Relaxed structures from a DFT study of interstitial H near the interface of Si2N2O on Si(001)

They can include metastable forms and reference structures, such as a clean host or a free molecule. Learned potentials proposed many of the starting structures, and made any amorphous part.

A periodic cell (H9N50O25Si161, charge -1), relaxed in r2SCAN:
245
Lattice="11.5491 0 0 0 11.5491 0 -0.0578 0.2343 28.0609" pbc="T T T"
N 11.32 0.194 0.148
O 7.108 6.841 0.105
N 3.483 3.256 0.378
Si 6.546 11.425 0.647
Si 9.484 3.928 0.729
Si 1.373 0.279 0.872
Si 5.82 7.409 0.889
Si 1.397 7.705 0.939
Si 9.691 0.076 0.956
Si 5.072 3.613 0.975
Si 10.534 7.77 0.979
Si 2.069 3.974 1.149
Si 6.011 9.521 2.024
Si 1.92 9.762 2.034
Si 5.807 1.723 2.123
Si 9.595 5.871 2.078
Si 9.525 2.041 2.231
Si 9.77 9.639 2.208
Si 5.498 5.596 2.292
Si 1.659 2.03 2.405
Si 1.93 5.919 2.394
Si 3.942 9.699 3.34
Si 3.794 1.858 3.494
Si 7.615 5.776 3.452
Si 7.799 9.572 3.535
Si 7.628 1.95 3.584
Si 11.454 5.741 3.59
Si 0.097 9.715 3.594
Si 11.349 2.002 3.736
Si 3.776 5.846 3.785
Si 3.807 3.799 4.917
Si 7.669 3.898 4.896
Si 7.676 7.673 4.904
Si 11.531 7.735 4.904
Si 3.86 7.864 4.918
Si 3.836 11.527 4.873
Si 7.707 11.535 4.89
Si 11.467 3.91 5.042
Si 11.511 11.583 5.003
Si 5.765 11.574 6.243
Si 1.902 3.843 6.294
Si 5.743 3.894 6.256
Si 9.537 3.897 6.336
Si 9.601 7.717 6.287
Si 1.916 7.761 6.27
Si 5.766 7.775 6.297
Si 1.928 11.576 6.286
Si 9.578 11.557 6.326
Si 5.767 1.969 7.61
Si 1.935 5.797 7.606
Si 5.735 5.811 7.632
Si 1.912 1.946 7.66
Si 9.58 1.957 7.663
Si 9.586 5.809 7.682
Si 9.574 9.643 7.68
Si 1.891 9.668 7.659
Si 5.763 9.696 7.661
Si 3.847 1.994 8.989
Si 7.66 1.977 9.015
Si 11.523 1.964 9.001
Si 0.009 5.777 8.978
Si 3.821 5.795 9.007
Si 7.651 5.81 9.022
Si 3.828 9.693 9.016
Si 11.524 9.667 9.022
Si 7.658 9.697 9.052
Si 0.004 7.698 10.319
Si 3.827 7.733 10.326
Si 3.837 0.104 10.366
Si 7.663 0.094 10.41
Si -0.004 3.875 10.392
Si 3.819 3.882 10.409
Si 7.665 3.88 10.408
Si 7.646 7.742 10.355
Si 11.526 11.615 10.372
Si 9.615 7.713 11.634
Si 1.913 0.148 11.722
Si 1.918 7.745 11.687
Si 5.722 7.709 11.704
Si 9.612 11.637 11.736
Si 5.729 0.112 11.772
Si 1.897 3.884 11.809
Si 5.736 3.868 11.785
Si 9.616 3.879 11.761
Si 9.628 9.638 12.95
Si 1.908 9.727 12.951
Si 5.697 9.661 12.983
Si 5.752 5.802 13.112
Si 9.58 5.848 13.057
Si 1.925 5.861 13.108
Si 9.66 1.972 13.18
Si 1.892 1.987 13.258
Si 5.724 2.001 13.25
Si 7.669 9.531 14.202
Si 3.776 9.693 14.335
Si 0.005 9.82 14.279
Si 11.499 5.99 14.386
Si 7.735 1.939 14.526
Si 3.854 5.801 14.502
Si 7.683 5.771 14.468
Si -0.027 2.039 14.692
Si 3.793 1.985 14.703
Si 7.664 11.364 15.579
Si 7.601 7.744 15.735
Si 3.786 7.803 15.718
Si -0.013 7.995 15.669
Si 0.007 4.194 15.85
Si 7.826 3.889 15.907
Si 3.803 11.442 15.902
Si 11.448 11.494 15.939
Si 3.807 4.009 16.076
Si 9.561 8.223 16.904
Si 5.853 10.698 16.886
Si 1.867 7.874 17.083
Si 5.655 8.181 17.067
Si 5.892 3.693 17.217
Si 9.37 11.13 17.152
Si 9.746 4.427 17.325
Si 1.808 4.655 17.324
Si 1.839 11.113 17.259
O 9.281 1.026 17.973
N 1.704 6.313 18.025
N 1.928 9.454 17.978
N 9.108 9.601 18.033
N 6.074 2.215 18.243
H 10.104 3.355 18.278
O 5.321 7.286 18.441
O 1.508 3.513 18.48
Si 9.778 6.594 18.471
N 1.943 0.671 18.601
N 6.3 4.717 18.613
Si 6.155 0.517 18.706
N 8.27 7.171 19.1
Si 1.738 2.218 19.419
Si 5.502 5.995 19.439
Si 8.85 1.49 19.458
Si 6.639 3.284 19.487
Si 8.316 8.872 19.473
N 11.04 7.063 19.631
N 4.865 11.22 19.579
Si 3.328 0.355 19.712
Si 1.135 6.569 19.685
Si 1.688 9.464 19.689
N 7.497 0.512 19.847
N 8.244 3.052 19.929
H 7.917 6.7 19.929
O 6.836 9.41 19.937
N 3.382 2.063 19.965
N 4.11 5.145 20
O 0.11 9.669 20.02
N 2.138 7.92 20.336
O 10.133 1.204 20.404
N 2.543 10.642 20.613
Si 4.123 3.423 20.672
Si 10.871 8.419 20.713
Si 5.52 10.03 20.747
O 5.719 3.133 20.832
N 1.349 5.326 20.78
O 6.265 6.49 20.843
N 0.816 2.507 20.92
N 9.262 8.843 20.913
Si 3.006 5.484 21.253
N 4.752 8.611 21.437
Si 7.481 0.383 21.567
Si 10.846 2.101 21.56
Si 8.434 3.316 21.649
O 10.049 3.534 21.737
Si 1.341 3.914 21.789
Si 3.104 8.145 21.816
N 3.059 3.888 21.881
N 6.015 11.183 21.963
H 7.712 4.504 22.089
Si 5.937 7.474 22.141
O 0.002 8.168 22.167
Si 2.424 10.794 22.293
N 8.703 11.029 22.3
N 8.031 1.824 22.445
N 3.08 6.594 22.519
Si 8.71 9.341 22.453
O 3.602 0.208 22.744
N 7.223 8.479 22.745
O 1.067 11.449 22.821
N 2.604 9.272 22.994
Si 5.134 0.366 23.21
N 10.744 1.466 23.178
Si 9.128 0.771 23.371
N 5.123 2.082 23.362
N 0.768 4.281 23.41
H 5.998 2.583 23.458
N 5.4 6.441 23.513
Si 11.111 8.116 23.736
H 7.034 8.595 23.745
N 9.803 9.228 23.843
Si 0.788 1.108 23.873
N 2.147 2.172 23.962
Si 3.797 5.997 24.006
O 7.936 6.119 23.951
N 10.515 6.557 23.974
Si 3.819 2.629 24.293
Si 11.269 5.124 24.389
N 3.462 4.342 24.454
Si 1.841 3.746 24.704
Si 6.524 6.1 24.733
Si 2.212 9.375 24.66
N 0.89 8.233 24.844
N 5.463 11.401 24.788
Si 9.197 6.049 24.916
H 1.804 10.723 24.918
N 8.529 11.664 24.862
N 9.841 4.417 25.044
H 5.654 10.442 25.04
Si 9.137 10.079 25.202
O 6.501 4.573 25.314
O 0.51 0.68 25.416
N 3.212 6.812 25.408
O 7.892 9.203 25.705
N 0.74 5.471 25.803
O 6.438 7.267 25.83
O 3.424 9.319 25.797
N 4.099 2.057 25.947
Si 1.512 6.976 25.856
Si 5.424 0.998 26.058
N 6.852 2.009 26.146
Si 8.25 1.033 26.348
O 8.936 6.811 26.306
O 10.301 10.501 26.288
N 9.793 1.78 26.352
N 1.611 3.202 26.357
Si 10.934 0.467 26.525
Si 9.748 3.477 26.457
Si 6.858 3.675 26.633
Si 3.529 7.947 26.676
Si 7.73 7.878 26.802
Si 2.922 2.385 27.14
Si 0.8 4.41 27.26
N 8.362 3.911 27.388
N 1.955 7.626 27.396
O 5.451 11.665 27.437
H 10.306 8.077 27.581
N 10.78 4.037 27.703
O 5.762 4.191 27.659
O 2.399 0.953 27.771
O 4.611 8.015 27.833
H 8.292 8.835 27.828
N 8.133 0.295 27.976

A periodic cell (H9N50O25Si161, charge -1), relaxed in r2SCAN:
245
Lattice="11.5491 0 0 0 11.5491 0 -0.0578 0.2343 28.0609" pbc="T T T"
O 7.338 7.534 0.123
N 11.357 0.25 0.161
N 3.61 3.413 0.25
Si 6.557 0.026 0.675
Si 9.477 3.898 0.741
Si 5.237 3.821 0.806
Si 1.416 0.366 0.88
Si 5.873 7.663 0.888
Si 1.367 7.778 0.909
Si 9.715 0.133 0.965
Si 10.478 7.814 0.994
Si 2.179 4.056 1.078
Si 1.915 9.831 2.026
Si 5.861 1.93 2.099
Si 9.617 5.878 2.082
Si 5.965 9.705 2.072
Si 5.57 5.764 2.227
Si 9.763 9.701 2.231
Si 9.557 2.074 2.277
Si 1.737 2.133 2.381
Si 1.946 5.988 2.355
Si 3.913 9.793 3.371
Si 3.859 1.967 3.474
Si 7.638 5.855 3.452
Si 7.649 2.019 3.609
Si 11.486 5.789 3.581
Si 7.787 9.65 3.55
Si 0.102 9.772 3.596
Si 11.418 2.077 3.721
Si 3.826 5.978 3.719
Si 3.845 0.086 4.869
Si 7.713 0.054 4.908
Si 3.844 3.918 4.872
Si 7.69 3.974 4.9
Si 7.695 7.74 4.908
Si 0 7.787 4.9
Si 3.863 7.945 4.928
Si -0.009 0.104 4.992
Si 11.495 3.972 5.046
Si 5.769 0.082 6.25
Si 5.757 3.962 6.248
Si 1.946 0.097 6.287
Si 9.601 0.072 6.319
Si 1.942 3.921 6.274
Si 9.559 3.961 6.335
Si 1.926 7.821 6.278
Si 5.778 7.83 6.295
Si 9.619 7.778 6.287
Si 1.931 2.019 7.649
Si 5.771 2.03 7.604
Si 1.948 5.854 7.61
Si 5.747 5.867 7.633
Si 9.594 2.017 7.66
Si 9.602 5.867 7.684
Si 1.905 9.729 7.659
Si 5.772 9.747 7.662
Si 9.597 9.703 7.676
Si -0.01 2.017 8.995
Si 3.857 2.039 8.99
Si 7.667 2.022 9.008
Si 0.022 5.822 8.982
Si 3.833 5.837 9.011
Si 7.662 5.853 9.022
Si -0.01 9.715 9.024
Si 3.839 9.732 9.019
Si 7.673 9.741 9.045
Si 0.014 7.741 10.322
Si 3.834 7.771 10.331
Si -0.011 0.113 10.367
Si 3.844 0.142 10.364
Si 7.67 0.134 10.404
Si 0.003 3.916 10.395
Si 3.826 3.92 10.412
Si 7.671 3.918 10.407
Si 7.656 7.782 10.353
Si 9.622 7.74 11.635
Si 9.62 0.117 11.729
Si 1.921 0.175 11.723
Si 5.731 7.737 11.705
Si 1.926 7.77 11.694
Si 5.736 0.138 11.77
Si 1.902 3.909 11.813
Si 5.742 3.892 11.789
Si 9.619 3.903 11.761
Si 9.63 9.665 12.948
Si 5.701 9.685 12.985
Si 1.912 9.752 12.955
Si 5.754 5.825 13.113
Si 1.929 5.881 13.114
Si 9.58 5.868 13.057
Si 9.661 1.991 13.178
Si 1.896 2.005 13.261
Si 5.727 2.018 13.254
Si 7.671 9.546 14.205
Si 3.778 9.702 14.34
Si 0.005 9.829 14.28
Si 11.498 5.993 14.388
Si 7.738 1.941 14.529
Si 3.858 5.806 14.509
Si 7.683 5.779 14.47
Si -0.028 2.042 14.69
Si 3.794 1.988 14.709
Si 7.659 11.367 15.595
Si 3.779 7.806 15.723
Si 7.598 7.752 15.733
Si -0.02 7.997 15.665
Si 0.004 4.189 15.847
Si 7.821 3.889 15.905
Si 3.796 11.442 15.914
Si 11.438 11.494 15.942
Si 3.811 4.005 16.084
Si 9.557 8.219 16.907
Si 5.846 10.689 16.896
Si 1.852 7.862 17.081
Si 5.651 8.171 17.07
Si 5.896 3.668 17.229
Si 9.364 11.115 17.168
Si 9.739 4.414 17.318
Si 1.802 4.637 17.325
Si 1.823 11.101 17.261
O 9.283 1.008 17.994
N 1.689 6.296 18.022
N 1.894 9.439 17.981
N 9.104 9.585 18.055
N 6.083 2.189 18.259
H 10.08 3.345 18.281
O 5.318 7.26 18.437
O 1.5 3.494 18.484
Si 9.767 6.573 18.457
N 1.926 0.652 18.606
N 6.308 4.691 18.624
Si 6.152 0.488 18.726
N 8.257 7.143 19.084
Si 1.726 2.198 19.424
Si 5.497 5.968 19.434
Si 8.847 1.45 19.482
Si 6.642 3.259 19.503
Si 8.302 8.836 19.483
N 11.019 7.032 19.631
N 4.856 11.195 19.6
Si 3.315 0.328 19.712
Si 1.114 6.543 19.678
Si 1.652 9.438 19.689
N 7.498 0.464 19.865
H 7.909 6.662 19.909
O 6.817 9.368 19.936
N 3.373 2.036 19.964
N 8.24 3.007 19.964
N 4.099 5.124 19.994
O 0.077 9.632 20.051
N 2.111 7.893 20.331
O 10.127 1.154 20.429
N 2.52 10.612 20.601
Si 4.114 3.398 20.668
Si 10.841 8.371 20.73
O 5.708 3.116 20.837
N 1.326 5.299 20.777
O 6.265 6.453 20.842
Si 5.509 9.989 20.752
N 0.8 2.48 20.929
N 9.225 8.763 20.945
Si 2.987 5.457 21.24
N 4.734 8.565 21.441
Si 7.495 0.311 21.585
Si 10.841 2.049 21.585
Si 8.426 3.246 21.688
O 10.038 3.477 21.78
Si 1.321 3.891 21.792
Si 3.078 8.108 21.806
N 3.039 3.863 21.866
N 6.027 11.111 21.979
H 7.685 4.419 22.127
Si 5.909 7.416 22.14
O -0.037 8.117 22.188
Si 2.416 10.755 22.278
N 8.716 10.951 22.32
N 8.041 1.742 22.474
N 3.045 6.563 22.513
Si 8.684 9.269 22.492
O 3.611 11.7 22.715
N 7.191 8.413 22.776
O 1.067 11.404 22.826
N 2.573 9.233 22.977
Si 5.133 0.308 23.212
N 10.749 1.4 23.201
N 5.152 2.026 23.326
Si 9.139 0.686 23.402
N 0.772 4.253 23.437
H 6.04 2.493 23.477
N 5.362 6.365 23.493
H 6.882 8.639 23.723
Si 11.075 8.021 23.753
Si 0.807 1.065 23.878
N 2.18 2.115 23.924
O 7.871 5.927 23.946
N 9.745 9.109 23.911
Si 3.754 5.955 23.996
N 10.465 6.463 23.966
Si 3.861 2.594 24.26
N 3.462 4.299 24.415
Si 11.275 5.071 24.446
Si 2.173 9.32 24.635
Si 1.868 3.657 24.661
Si 6.449 5.915 24.704
N 0.868 8.164 24.834
N 5.425 11.352 24.801
Si 9.157 5.886 24.874
H 1.733 10.647 24.937
N 8.551 11.532 24.89
N 9.846 4.314 25.056
H 5.247 10.409 25.119
Si 9.233 10.015 25.289
O 0.587 0.687 25.439
O 6.345 4.45 25.371
N 3.196 6.757 25.422
O 3.441 9.273 25.719
O 6.411 7.165 25.765
N 4.14 2.067 25.907
N 0.647 5.507 25.882
Si 1.5 6.95 25.886
Si 5.486 1.015 26.022
N 6.929 1.979 25.968
O 8.113 9.168 26.117
Si 8.261 0.999 26.319
N 9.822 1.712 26.294
N 1.632 3.216 26.327
O 8.867 6.639 26.288
O 10.444 10.47 26.289
Si 10.996 0.466 26.536
Si 9.718 3.391 26.483
Si 7.676 7.701 26.629
Si 3.543 7.932 26.654
Si 6.71 3.634 26.812
Si 2.995 2.454 27.11
Si 0.784 4.384 27.261
N 8.335 3.773 27.438
N 1.974 7.666 27.39
O 5.48 11.747 27.448
H 10.03 8.173 27.638
H 5.748 2.788 27.713
N 10.771 3.964 27.714
O 2.459 1.048 27.794
O 6.061 4.909 27.779
O 4.689 8.044 27.752
N 8.156 0.341 27.991

A periodic cell (H9N50O25Si161, charge -1), relaxed in r2SCAN:
245
Lattice="11.5491 0 0 0 11.5491 0 -0.0578 0.2343 28.0609" pbc="T T T"
O 7.362 7.486 0.092
N 11.318 0.237 0.171
N 3.477 3.342 0.357
Si 9.181 3.953 0.742
Si 6.526 11.495 0.673
Si 1.37 0.338 0.9
Si 5.101 3.704 0.89
Si 5.902 7.627 0.866
Si 1.367 7.769 0.916
Si 9.691 0.125 0.998
Si 10.489 7.809 1.018
Si 2.045 4.025 1.136
H 7.762 4.108 1.405
Si 1.903 9.813 2.042
Si 5.82 1.829 2.095
Si 9.692 5.858 2.095
Si 5.973 9.646 2.1
Si 9.547 2.102 2.23
Si 5.636 5.698 2.172
Si 9.76 9.689 2.247
Si 1.672 2.091 2.419
Si 1.94 5.984 2.368
Si 7.693 5.842 3.431
Si 3.907 9.764 3.378
Si 3.817 1.921 3.475
Si 7.647 1.991 3.571
Si 11.505 5.812 3.62
Si 7.796 9.624 3.577
Si 0.095 9.761 3.619
Si 11.357 2.047 3.738
Si 3.862 5.935 3.663
Si 7.702 0.047 4.907
Si 3.839 0.055 4.883
Si 3.847 3.892 4.856
Si 7.684 3.951 4.869
Si 7.698 7.708 4.92
Si 0.006 7.787 4.936
Si 3.882 7.897 4.908
Si 11.522 0.091 5.015
Si 11.492 3.959 5.041
Si 5.761 3.947 6.233
Si 1.937 0.08 6.296
Si 5.766 0.068 6.256
Si 9.584 0.056 6.332
Si 1.942 3.904 6.262
Si 9.549 3.947 6.322
Si 1.946 7.803 6.279
Si 5.782 7.815 6.299
Si 9.617 7.767 6.304
Si 1.936 2.009 7.648
Si 5.771 2.023 7.602
Si 1.95 5.836 7.608
Si 5.744 5.849 7.629
Si 9.589 2.009 7.658
Si 9.596 5.848 7.684
Si 1.917 9.713 7.663
Si 5.768 9.734 7.666
Si 9.588 9.691 7.688
Si -0.01 2.012 8.99
Si 3.859 2.034 8.992
Si 7.666 2.017 9.009
Si 0.02 5.809 8.977
Si 3.833 5.827 9.011
Si 7.658 5.843 9.023
Si -0.007 9.702 9.021
Si 3.842 9.729 9.03
Si 7.666 9.732 9.055
Si 0.012 7.73 10.319
Si 3.834 7.763 10.333
Si -0.008 0.107 10.362
Si 3.847 0.141 10.37
Si 7.667 0.131 10.406
Si 0.003 3.909 10.395
Si 3.826 3.915 10.416
Si 7.669 3.912 10.41
Si 7.651 7.773 10.357
Si 9.62 7.737 11.634
Si 9.622 0.117 11.725
Si 1.92 0.176 11.724
Si 5.728 7.734 11.71
Si 1.924 7.768 11.693
Si 5.737 0.139 11.776
Si 1.901 3.908 11.814
Si 5.742 3.891 11.792
Si 9.619 3.902 11.761
Si 9.63 9.665 12.945
Si 5.701 9.685 12.988
Si 1.911 9.752 12.953
Si 5.754 5.824 13.118
Si 1.927 5.881 13.115
Si 9.58 5.869 13.057
Si 9.662 1.991 13.178
Si 1.895 2.008 13.264
Si 5.728 2.022 13.259
Si 7.674 9.551 14.206
Si 3.777 9.708 14.339
Si 0.004 9.834 14.28
Si 11.497 6 14.389
Si 7.741 1.948 14.531
Si 3.856 5.811 14.511
Si 7.684 5.784 14.472
Si -0.028 2.049 14.693
Si 3.795 1.997 14.711
Si 7.662 11.375 15.596
Si 3.78 7.813 15.721
Si 7.604 7.757 15.735
Si -0.019 8.006 15.668
Si 7.825 3.897 15.909
Si 0.003 4.2 15.851
Si 3.8 11.451 15.912
Si 11.44 11.502 15.943
Si 3.809 4.015 16.09
Si 9.56 8.228 16.913
Si 5.848 10.701 16.898
Si 1.856 7.875 17.083
Si 5.653 8.184 17.064
Si 5.897 3.68 17.229
Si 9.366 11.126 17.17
Si 9.741 4.426 17.327
Si 1.799 4.653 17.329
Si 1.828 11.115 17.258
O 9.285 1.015 18.003
N 1.687 6.313 18.031
N 1.907 9.454 17.979
N 9.102 9.597 18.056
N 6.084 2.203 18.262
H 10.084 3.356 18.287
O 5.319 7.273 18.431
O 1.491 3.512 18.488
Si 9.771 6.588 18.47
N 1.929 0.669 18.603
N 6.31 4.703 18.626
Si 6.152 0.504 18.728
N 8.259 7.162 19.093
Si 1.726 2.214 19.421
Si 5.502 5.985 19.428
Si 8.849 1.464 19.489
Si 6.644 3.271 19.506
Si 8.299 8.857 19.484
N 4.852 11.218 19.603
Si 3.311 0.35 19.716
Si 1.115 6.559 19.688
N 11.019 7.047 19.653
Si 1.65 9.46 19.683
N 7.494 0.486 19.876
H 7.912 6.681 19.918
O 6.814 9.394 19.934
N 3.373 2.06 19.96
N 8.243 3.023 19.966
N 4.109 5.143 20
O 0.069 9.658 20.016
N 2.102 7.918 20.341
O 10.126 1.172 20.442
N 2.506 10.635 20.604
Si 4.12 3.416 20.668
Si 10.844 8.409 20.727
O 5.713 3.124 20.843
N 1.341 5.309 20.778
O 6.271 6.486 20.831
Si 5.508 10.019 20.752
N 0.809 2.49 20.936
N 9.225 8.793 20.947
Si 2.997 5.476 21.247
N 4.722 8.596 21.429
Si 7.484 0.346 21.596
Si 10.845 2.071 21.594
Si 8.431 3.272 21.686
O 10.044 3.5 21.777
Si 1.343 3.899 21.794
Si 3.07 8.136 21.813
N 3.062 3.881 21.88
N 6.015 11.147 21.989
H 7.693 4.45 22.116
Si 5.902 7.461 22.111
O -0.019 8.218 22.189
Si 2.405 10.786 22.281
N 8.708 10.987 22.332
N 8.031 1.78 22.489
N 3.04 6.588 22.519
Si 8.681 9.304 22.489
O 3.593 0.21 22.681
N 7.164 8.484 22.75
O 1.06 11.428 22.848
N 2.595 9.27 22.993
Si 5.105 0.337 23.214
N 10.741 1.427 23.213
Si 9.127 0.721 23.415
N 5.138 2.047 23.385
N 0.801 4.267 23.421
H 6.017 2.541 23.468
N 5.364 6.404 23.459
H 6.79 8.809 23.644
Si 11.093 8.083 23.751
Si 0.796 1.09 23.901
O 7.93 6.043 23.864
N 10.519 6.509 23.916
N 9.731 9.139 23.916
N 2.167 2.141 23.97
Si 3.76 5.978 23.998
Si 3.839 2.614 24.313
Si 11.308 5.11 24.399
N 3.465 4.324 24.457
Si 6.503 5.945 24.597
Si 1.852 3.702 24.707
Si 2.188 9.361 24.653
Si 9.204 5.934 24.811
N 0.875 8.215 24.849
N 5.345 11.339 24.804
H 1.777 10.699 24.949
N 8.499 11.566 24.898
N 9.877 4.35 24.974
O 6.447 4.42 25.132
H 5.141 10.392 25.095
Si 9.186 10.039 25.285
N 3.206 6.799 25.408
O 0.545 0.694 25.453
N 0.686 5.506 25.845
O 6.432 7.058 25.79
O 3.445 9.304 25.751
Si 1.508 6.971 25.879
N 4.089 2.065 25.973
Si 5.372 0.947 26.07
N 6.814 1.918 26.102
O 8.043 9.181 26.081
O 8.932 6.702 26.219
N 9.775 1.742 26.308
O 10.383 10.493 26.295
Si 8.235 0.992 26.365
N 1.577 3.224 26.361
Si 9.74 3.452 26.431
Si 6.81 3.596 26.514
Si 10.953 0.485 26.55
Si 7.697 7.691 26.595
Si 3.544 7.946 26.662
Si 2.908 2.437 27.156
N 8.304 3.893 27.207
Si 0.697 4.398 27.286
N 1.983 7.665 27.395
O 5.72 4.2 27.508
O 5.425 11.636 27.462
N 10.676 4.037 27.712
O 4.717 8.026 27.735
H 10.03 8.176 27.663
O 2.4 1.005 27.798
N 8.126 0.306 28.005

A periodic cell (H9N50O25Si161, charge -1), relaxed in r2SCAN:
245
Lattice="11.5491 0 0 0 11.5491 0 -0.0578 0.2343 28.0609" pbc="T T T"
O 7.249 7.779 0.059
N 11.328 0.127 0.174
N 3.519 3.281 0.371
Si 9.498 3.907 0.658
Si 6.51 11.472 0.68
Si 1.378 0.266 0.893
Si 1.332 7.688 0.881
Si 5.824 7.691 0.889
Si 9.684 0.065 0.979
Si 5.091 3.669 0.989
Si 10.457 7.783 1.011
Si 2.083 3.986 1.121
Si 1.883 9.743 2.026
Si 5.789 1.775 2.148
Si 9.617 5.838 2.069
Si 5.907 9.666 2.147
Si 9.512 2.053 2.211
Si 5.588 5.721 2.185
Si 9.734 9.652 2.262
Si 1.655 2.05 2.392
Si 1.919 5.936 2.361
Si 7.643 5.794 3.442
Si 3.856 9.749 3.406
Si 3.777 1.892 3.497
Si 7.628 1.964 3.587
Si 11.467 5.746 3.591
Si 7.765 9.603 3.578
Si 0.079 9.721 3.61
Si 11.341 2.025 3.719
Si 3.824 5.926 3.687
Si 3.825 3.871 4.861
Si 7.666 3.916 4.89
Si 7.674 7.684 4.912
Si 11.523 7.74 4.911
Si 3.85 7.883 4.928
Si 3.798 11.584 4.906
Si 7.694 11.565 4.916
Si 11.502 0.06 4.998
Si 11.469 3.921 5.041
Si 5.737 3.92 6.242
Si 1.902 0.064 6.306
Si 1.921 3.883 6.265
Si 9.536 3.918 6.332
Si 9.597 7.732 6.295
Si 1.908 7.771 6.276
Si 5.761 7.784 6.3
Si 5.746 11.597 6.254
Si 9.576 11.578 6.333
Si 5.755 1.996 7.607
Si 1.93 5.812 7.611
Si 5.731 5.823 7.634
Si 1.914 1.991 7.654
Si 9.577 1.98 7.663
Si 9.582 5.823 7.686
Si 1.887 9.686 7.658
Si 5.758 9.71 7.66
Si 9.574 9.66 7.682
Si 3.843 2.013 8.993
Si 7.653 1.995 9.011
Si 11.524 1.994 8.997
Si 0.005 5.788 8.981
Si 3.818 5.804 9.01
Si 7.646 5.82 9.025
Si 3.825 9.704 9.015
Si 11.523 9.679 9.023
Si 7.655 9.71 9.05
Si 0.003 7.71 10.32
Si 3.825 7.744 10.326
Si 3.836 0.116 10.363
Si 7.661 0.108 10.405
Si -0.008 3.89 10.4
Si 3.817 3.895 10.416
Si 7.662 3.89 10.412
Si 7.644 7.753 10.353
Si -0.018 11.634 10.362
Si 9.613 7.721 11.633
Si 9.615 0.099 11.726
Si 1.913 0.157 11.72
Si 5.722 7.716 11.702
Si 1.918 7.752 11.689
Si 5.729 0.119 11.77
Si 1.894 3.891 11.814
Si 5.735 3.874 11.791
Si 9.612 3.886 11.764
Si 9.629 9.648 12.944
Si 1.909 9.735 12.95
Si 5.7 9.666 12.982
Si 5.754 5.81 13.113
Si 1.926 5.868 13.11
Si 9.579 5.855 13.057
Si 9.662 1.974 13.178
Si 1.893 1.99 13.26
Si 5.724 2.003 13.254
Si 7.674 9.533 14.202
Si 3.778 9.693 14.332
Si 0.004 9.823 14.277
Si 11.498 5.993 14.384
Si 7.739 1.934 14.524
Si 3.857 5.802 14.503
Si 7.685 5.772 14.469
Si -0.026 2.038 14.693
Si 3.793 1.98 14.707
Si 7.665 11.361 15.584
Si 7.611 7.744 15.735
Si 3.785 7.803 15.718
Si -0.012 7.997 15.666
Si 0.01 4.195 15.845
Si 7.835 3.884 15.901
Si 3.802 11.433 15.906
Si 11.449 11.49 15.941
Si 3.816 4.005 16.074
Si 9.57 8.218 16.913
Si 5.854 10.69 16.889
Si 1.864 7.867 17.084
Si 5.661 8.175 17.059
Si 5.904 3.673 17.21
Si 9.372 11.122 17.158
Si 9.752 4.422 17.325
Si 1.814 4.649 17.317
Si 1.837 11.092 17.262
O 9.283 1.015 17.979
N 1.702 6.308 18.02
N 1.913 9.438 17.991
N 9.113 9.594 18.043
N 6.089 2.196 18.239
H 10.11 3.344 18.269
O 5.332 7.268 18.426
O 1.518 3.488 18.454
Si 9.79 6.586 18.479
N 1.944 0.642 18.602
N 6.326 4.699 18.598
Si 6.159 0.499 18.715
N 8.279 7.164 19.098
Si 1.75 2.197 19.398
Si 5.516 5.971 19.415
Si 8.857 1.47 19.469
Si 6.66 3.267 19.479
Si 8.319 8.862 19.483
N 4.868 11.198 19.588
Si 3.33 0.331 19.715
Si 1.144 6.555 19.686
N 11.044 7.043 19.653
Si 1.679 9.448 19.706
N 7.5 0.494 19.855
N 3.399 2.042 19.936
N 8.261 3.036 19.931
H 7.921 6.687 19.921
O 6.837 9.392 19.947
N 4.13 5.119 19.973
O 0.105 9.643 20.063
O 10.14 1.173 20.41
N 2.135 7.905 20.35
Si 4.145 3.396 20.65
N 2.541 10.624 20.623
Si 10.861 8.391 20.748
O 5.74 3.112 20.822
N 1.385 5.297 20.75
O 6.278 6.465 20.819
Si 5.523 10.012 20.758
N 0.833 2.476 20.891
N 9.25 8.82 20.932
Si 3.034 5.456 21.234
N 4.764 8.585 21.452
Si 7.483 0.366 21.577
Si 10.866 2.08 21.553
Si 8.453 3.304 21.655
O 10.068 3.513 21.716
Si 1.375 3.877 21.756
Si 3.113 8.123 21.823
N 3.091 3.858 21.862
N 6.016 11.161 21.979
H 7.741 4.499 22.099
Si 5.944 7.421 22.127
O 11.486 8.147 22.226
Si 2.413 10.771 22.305
N 8.698 11.005 22.319
N 8.037 1.81 22.442
N 3.134 6.564 22.503
Si 8.699 9.317 22.475
O 3.596 11.732 22.749
N 7.24 8.394 22.759
O 1.066 11.435 22.839
N 2.59 9.241 23
Si 5.124 0.358 23.216
N 10.748 1.447 23.17
N 0.797 4.262 23.326
Si 9.137 0.768 23.371
N 5.095 2.069 23.368
H 5.961 2.58 23.483
N 5.47 6.349 23.487
H 6.978 8.55 23.732
Si 11.045 8.057 23.798
Si 0.78 1.099 23.892
N 9.709 9.18 23.921
N 2.115 2.176 23.987
Si 3.834 5.951 23.99
N 10.492 6.501 24.055
Si 11.191 5.004 24.25
Si 3.78 2.614 24.302
O 8.063 5.922 24.336
N 3.458 4.325 24.452
Si 1.809 3.81 24.741
Si 6.542 5.947 24.74
Si 2.168 9.335 24.663
N 5.447 11.385 24.794
N 9.908 4.176 24.927
N 0.864 8.181 24.857
H 1.737 10.674 24.915
N 8.527 11.68 24.861
H 5.693 10.438 25.035
Si 9.058 10.092 25.242
O 6.305 4.449 25.316
Si 9.375 6.08 25.326
O 0.466 0.619 25.421
N 3.234 6.801 25.373
N 0.846 5.309 25.667
Si 1.517 6.88 25.792
O 3.37 9.305 25.816
O 6.301 7.143 25.854
O 7.626 9.556 25.924
N 4.104 2.037 25.956
Si 5.408 0.967 26.072
O 8.872 7.492 26.065
N 6.843 1.962 26.192
O 10.227 10.448 26.34
Si 8.236 0.991 26.387
N 9.778 1.696 26.439
N 1.636 3.124 26.377
Si 9.803 3.39 26.389
Si 7.47 8.05 26.527
Si 10.919 0.4 26.556
Si 6.858 3.628 26.619
H 10.112 5.869 26.602
Si 3.489 7.919 26.665
Si 2.944 2.358 27.159
Si 0.81 4.341 27.231
N 8.401 3.942 27.277
N 1.924 7.53 27.364
O 5.427 11.643 27.461
N 10.814 3.912 27.695
O 5.876 4.215 27.727
H 9.988 8.15 27.673
O 2.438 0.93 27.821
O 4.58 8.026 27.823
N 8.103 0.263 28.025
